First-principles data

Within HSE06 hybrid DFT, a Ga dangling bond (backed by three N) near the interface of SiO2 on the polar faces of GaN (0.7 Å into the GaN from interface 1, the Ga face, (0001), of GaN against SiO2, total charge 0, reaction: among the atoms of Ga-Cl + H2O, a step that breaks Ga-O, Ga-O and Ga-Cl and forms Ga-Cl, Ga-O and Ga-O) (remark: one path at one site in one model; a more direct path may be much lower; not checked against measurements) is found to have a barrier for the forward reaction of 1.31 eV and an energy of the transition state relative to the final state of 1.67 eV.
The reaction Si-O + H2 → Si-H + H-O of one molecule with one Si-O bond in amorphous ZrSiO4 network (at a representative 1.67 Å Si–O bond, with the attacked Si coordinated by 4 O, and the leaving O by 1 Si and 2 Zr at 126° and 129° to that bond) was studied in transition-state theory on r2SCAN+rVV10 (remark: not checked against measurements; a learned potential made the glass; may be several orders of magnitude too high; the search is unsure in glasses with a metal; includes the molecule's move from another atom, where it may react more easily; no tunnelling or back reaction), where its log10 of the rate constant in s⁻¹ from the pre-reaction complex at 25 °C equals -26.7.
The reaction ZnEt* → Zn* + Et* (further dissociation; following ZnEt2 → ZnEt* + Et*; the grafted Zn is bonded to three Pt of the surface) on clean Pt(111) (1.07 nm² simulation cell) was studied in r2SCAN+rVV10 (remark: its electronic state is in doubt), where its d(Zn–C) at the TS (bond cleaved) equals 2.08 Å and its lower bound on ν_imag at the transition state equals 200 1/cm.
Within r2SCAN ΔSCF on r2SCAN+rVV10 geometries, an O atom (bonded to H and C; accepting an H bond from O, donating an H bond to O) of intact adsorbed acetic acid on hydroxylated (0001) surface of α-Al2O3 with OH coverages of 5.1 nm⁻² (terminal) and 5.1 nm⁻² (bridging) (0.73 nm⁻² coverage) (remark: not checked against measurements; a bond of the surface opens) is found to have an O 1s binding energy shift relative to O bonded to H and C in gas-phase AcOH of -0.15 eV, a ΔBE_i(O 1s) vs. gas-phase AcOH, O bonded to H and C of 1.38 eV and a final-state effect on the O 1s CLS relative to gaseous AcOH (O bonded to H and C) of -1.53 eV.
A C atom (in C2H5Zn; bonded to 2 H, C and Zn) of the adsorbed product of the step O-H* + ZnEt2 → O-ZnEt* + C2H6 on GaN(0001), with OH on three in four of the top Ga atoms and H2O on the rest (coverage 0.95 per nm²) was studied in r2SCAN on r2SCAN+rVV10 geometries (remark: the slab has an unscreened polarization field; the surface is metastable, as it has a lower form; the product may have lower forms), where its C Bader charge (ground state) equals -0.25 e, its Bader atomic charge q(C) in the core-hole final state, hole charge counted equals -1.12 e and its Bader electrons gained by the adsorbate upon core-hole creation (overestimates the charge transfer) equals 0.15.
Within r2SCAN meta-GGA, the Cl_O defect in melt-quenched amorphous InGaZnO4 (quench rate: 270 K/ps) (remark: a learned potential made the glass; not checked against measurements) is found to have a SD over sites of the energy of incorporation from ½Cl2 into an existing oxygen vacancy (charge 0 before, +1 after, Fermi level at the conduction band edge) of 0.63 eV and a SD over sites of the energy of incorporation from ½Cl2 into an existing oxygen vacancy (charge +2 before, +1 after, Fermi level at the conduction band edge) of 1.09 eV.
the surface reaction CHCHC(CC)CC_ads → CCHC(CC)CC_ads + H_ads on RuAl(110), Al/Ru termination was studied in RPBE//rev-vdW-DF2, where its intrinsic activation energy of the surface step, from the adsorbed reactant equals 0.34 eV.
Within r2SCAN+rVV10, a reorganized form of the bare monoclinic ZrO2 (001) facet after HBr adsorption to a coverage of 0.9 nm⁻² (in-plane supercell area: 1.07 nm2) is found to have a ΔE_vac vs. the unmodified surface (referenced to the potential deep in the slab) of -0.23 eV.
Within ωB97M-V/SMD//B3LYP-D4, the transition state in the aqueous oxidation of the Si-H bond of SiH-H on an edge of a ten-atom cage cut from silicon and capped with H, as on a (100) face (a cluster model of silicon) by H2O2 with HF (3 further explicit waters, etchant at 1 mol/L, its parts already together, one-step oxidation; at this point: Si-O forms, H-O forms, Si-H breaks, O-O breaks and 4 H transfers) is found to have a WBI(Si–H_leaving) of 0.71, a charge of the central Si in Knizia's intrinsic atomic orbital scheme of 0.53 e, an IAO charge q(H) of the leaving atom of -0.12 e and a forming-bond Si–O Wiberg index of 0.39.
Within r2SCAN+rVV10, the ligand transfer F* + SnCl2 → Cl* + SnFCl, which hands Cl to a top Zn atom (originally bonded to 4 F and 1 O) on fluorinated hexagonal wurtzite (P6_3mc) ZnO(10-10) with 11.9 F/nm² (in-plane supercell area: 1.34 nm2) (remark: this method missed its lab check on barriers; a higher saddle may lie on the way; a lower path may exist; no saddle was found; the surface is metastable, as it has a lower form) is found to have a reaction barrier with respect to the path's starting point of 0.00 eV.
The substitutional Mn-Mn pair on Ir sites in Ir [Fm-3m, cubic] (supercell of 108 sites, pair 3.82 Å apart on sites 3.85 Å apart with 4 host neighbours in common, moments aligned parallel) was studied in r2SCAN meta-GGA (remark: not checked against measurements), where its energy of the antiparallel-moment state relative to this magnetic state equals 0.037 eV.
Within r2SCAN meta-GGA, O solute at the Σ9(221)[1-10] STGB in bcc W (most stable solute configuration, Γ = 1/0.90 atoms/nm²) is found to have a shortest O-W distance from the solute of 2.04 Å, a Bader charge of the oxygen solute of -1.28 e and an O solute Voronoi volume of 11.4 Å^3.
A nearest-neighbor N(O)–W(Hf) pair in hafnium zirconium oxide HfZrO4 [Pc, monoclinic] (polar orthorhombic phase, Hf and Zr in alternate (001) planes, charge 0, at a 3-fold site of O, C1 symmetry, local vibrational mode: the only one, mainly a stretch of W-N) was studied in r2SCAN meta-GGA, where its kinetic energy distribution (KED) fraction for the N atom in the defect equals 0.87 and its fractional contribution to the mode kinetic energy from a W neighbour 1.78 Å away from the N of the defect equals 0.04.
Within r2SCAN meta-GGA, cubic SrTiO3 (Pm-3m) containing 6.2×10²⁰ cm⁻³ substitutional F on O sites (1.23% site fraction) (neutral dopants in a periodic supercell, undoped r2SCAN lattice parameters, without SOC) (remark: the same calculation in HSE06 missed its lab check; forms that distort the whole host were lower) is found to have a Fermi level position with respect to the valence band edge (EF − Ev) of 2.468 eV, an optical m* for n-type carriers of 0.737 m_0 and a Drude plasma frequency of 1.08 eV.
Within r2SCAN molecular dynamics, the recoil ejection of TiO from the surface of O-substituted TiN(100) (11.2 O per nm² on N sites), initially bare (kick along the outward normal to the group TiO as a whole with ligands that it shared with its neighbours, which has 4 Ti-O and 3 O-Ti bonds to the surface and whose Ti lies 0.88 Å below the highest atom, 0.71 nm² cell at 0 K, one trajectory after a recoil of 7.328 eV, the departing fragment being the kicked atoms with any ligands that hung on them, less any that have broken away) is found to have a sphere-projected magnetic moment of the leaving fragment at 175.71 fs of 2.51 μB and a sphere-projected magnetic moment of the leaving fragment at 178.51 fs of 2.51 μB.
Rh in place of one Nb atom 4.1 Å below the Si-terminated NbSi2(10-12) surface was studied in rev-vdW-DF2 (remark: this method missed its lab check on pure metals), where its substitution energy of Rh for Nb relative to bulk Rh and bulk Nb equals 0.89 eV.